Calculated properties

Formula, System, Functional, Remark, Result
amorphous In-Ga-Zn-O (In:Ga:Zn = 10:1:1), "In atom (bonded to 6 O; 2.83 Å from the defect) at an O vacancy holding two H (charge +2; as one H on metal and a hydroxyl; the missing O was bonded to 2 Ga and 1 Zn; nearest metals Ga at 1.8 Å, Zn at 1.9 Å, Ga at 2.8 Å, Ga at 3.2 Å and In at 3.5 Å)", HSE06 on r2SCAN geometries, "such values missed their lab check, which had only other elements; a learned potential made the glass", quadrupole coupling constant C_Q of ¹¹⁵In 283 MHz
amorphous In-Ga-Zn-O (In:Ga:Zn = 4:1:1), "In atom (with a share of the trapped electrons; neighbours O at 2.09, 2.14, 2.15 and 2.20 Å; nearest metal In at 2.77 Å; 5.42 Å from the defect) at interstitial H (charge -1; as a hydroxyl; nearest metals Ga at 2.5 Å, Ga at 2.5 Å, In at 2.6 Å, In at 2.7 Å and In at 2.8 Å)", HSE06 on r2SCAN geometries, "such values missed their lab check, which had only other elements; a learned potential made the glass; the structure isn't a minimum in HSE06; metals trap two of the electrons, and in HSE06 such forms are almost never as stable as charge +1", quadrupole coupling constant C_Q of ¹¹⁵In 328 MHz; electric field gradient asymmetry parameter 0.38
non-crystalline InGaZnO₄, "In atom (bonded to 6 O; 3.76 Å from the defect) at an O vacancy holding one H (charge -1; as H on metal; the missing O was bonded to 2 In and 2 Zn; nearest metals Zn at 1.8 Å, Zn at 2.0 Å, In at 2.1 Å, In at 2.6 Å and Zn at 3.8 Å)", LAK on r2SCAN geometries, "such values missed their lab check, which had only other elements; a learned potential made the glass; it may ionize in a larger cell; metals trap two of the electrons, and in HSE06 such forms are almost never as stable as charge +1", quadrupole coupling constant C_Q of ¹¹⁵In 165 MHz
amorphous In-Ga-Zn-O (In:Ga:Zn = 3:2:1), "In atom (bonded to 6 O; 3.40 Å from the defect) (the higher in coupling of 2 such) at an O vacancy holding one H (charge +1; as H on metal; the missing O was bonded to 2 In and 1 Ga; nearest metals In at 1.9 Å, In at 2.1 Å, Ga at 2.7 Å, Ga at 3.1 Å and Ga at 3.4 Å)", LAK on r2SCAN geometries, "such values missed their lab check, which had only other elements; a learned potential made the glass", quadrupole coupling constant C_Q of ¹¹⁵In -206 MHz
a-InGaO (In:Ga = 2:1), "In atom (bonded to 5 O; to 6 O without the defect; 2.69 Å from the defect) at interstitial H (charge -1; as H on metal; nearest metals In at 1.7 Å, In at 2.7 Å, In at 2.9 Å, In at 3.3 Å and In at 3.4 Å)", r²SCAN, "such values missed their lab check, which had only other elements; a learned potential made the glass; usually not the lowest form at this charge; includes a lasting rearrangement of the glass", quadrupole coupling constant C_Q of ¹¹⁵In -195 MHz; electric field gradient asymmetry parameter 0.76
amorphous In-Ga-Zn oxide (In:Ga:Zn = 2:1:3), "In atom (bonded to 6 O at 2.05 to 2.48 Å), defect-free, quenched sample 7", LAK on r2SCAN geometries, "such values missed their lab check, which had only other elements; a learned potential made the glass", quadrupole coupling constant C_Q of ¹¹⁵In -351 MHz
a-InZnO (In:Zn = 1:5), "In atom (bonded to 4 O; to 5 O without the defect; 2.63 Å from the defect) at an O vacancy (charge 0; the missing O was bonded to 1 In and 3 Zn; nearest metals Zn at 1.3 Å, Zn at 1.5 Å, Zn at 2.1 Å, In at 2.6 Å and In at 3.4 Å)", HSE06 on r2SCAN geometries, "such values missed their lab check, which had only other elements; a learned potential made the glass; includes a lasting rearrangement of the glass; the sign means little, as η is near 1", quadrupole coupling constant C_Q of ¹¹⁵In -266 MHz
a-InZnO (In:Zn = 5:1), "In atom (bonded to 6 O; 3.84 Å from the defect) at interstitial H (charge -1; as H on metal; nearest metals Zn at 1.7 Å, In at 2.2 Å, In at 2.4 Å, Zn at 3.1 Å and In at 3.1 Å)", LAK on r2SCAN geometries, "such values missed their lab check, which had only other elements; a learned potential made the glass; usually not the lowest form at this charge; includes a lasting rearrangement of the glass", quadrupole coupling constant C_Q of ¹¹⁵In -274 MHz
amorphous In-Ga-Zn oxide (In:Ga:Zn = 2:1:1), "In atom (bonded to 4 O and 1 H; to 6 O without the defect; 1.94 Å from the defect) at an O vacancy with one H 2.2 Å away (charge -1; as H on metal; the missing O was bonded to 1 In and 2 Ga; the metals nearest to the vacant site are Ga at 1.0 Å, Ga at 1.8 Å, In at 2.7 Å, In at 3.0 Å and Zn at 3.4 Å)", LAK on r2SCAN geometries, "such values missed their lab check, which had only other elements; a learned potential made the glass; metals trap two of the electrons, and in HSE06 such forms are almost never as stable as charge +1; the sign means little, as η is near 1", quadrupole coupling constant C_Q of ¹¹⁵In -202 MHz
a-InZnO (In:Zn = 2:1), "In atom (bonded to 6 O; 2.87 Å from the defect) at an O vacancy with one H 3.1 Å away (charge -1; as H on metal; the missing O was bonded to 3 In; the metals nearest to the vacant site are In at 1.5 Å, In at 2.1 Å, In at 2.4 Å, Zn at 2.4 Å and In at 3.6 Å)", HSE06 on r2SCAN geometries, "such values missed their lab check, which had only other elements; a learned potential made the glass; it may ionize in a larger cell; metals trap two of the electrons, and in HSE06 such forms are almost never as stable as charge +1; includes a lasting rearrangement of the glass", quadrupole coupling constant C_Q of ¹¹⁵In -158 MHz
amorphous In-Ga-Zn oxide (In:Ga:Zn = 1:3:6), "In atom (bonded to 6 O; to 5 O without the defect; 3.30 Å from the defect) at an O vacancy holding one H (charge -1; as H on metal; the missing O was bonded to 1 Ga and 3 Zn; nearest metals Ga at 1.8 Å, Zn at 2.0 Å, Zn at 2.0 Å, Zn at 2.6 Å and In at 3.3 Å)", LAK on r2SCAN geometries, "such values missed their lab check, which had only other elements; a learned potential made the glass; it may ionize in a larger cell; metals trap two of the electrons, and in HSE06 such forms are almost never as stable as charge +1", quadrupole coupling constant C_Q of ¹¹⁵In -82 MHz
amorphous In-Ga-Zn-O (In:Ga:Zn = 5:1:3), "In atom (bonded to 5 O and 1 H; to 6 O without the defect; 2.11 Å from the defect) at an O vacancy holding one H (charge -1; as H on metal; the missing O was bonded to 2 In, 1 Ga and 1 Zn; nearest metals Ga at 1.8 Å, In at 2.1 Å, In at 2.2 Å, Zn at 2.2 Å and In at 3.5 Å)", LAK on r2SCAN geometries, "such values missed their lab check, which had only other elements; a learned potential made the glass; it may ionize in a larger cell; metals trap two of the electrons, and in HSE06 such forms are almost never as stable as charge +1", quadrupole coupling constant C_Q of ¹¹⁵In 71 MHz